Computed values

Task: estimate the DFT (PBE) result for hexagonal MoSeTe (P-6m2, no. 187) (remark: doubtful: it includes the strain energy of another functional's geometry).
Answer: ΔE_f -0.45 eV atom⁻¹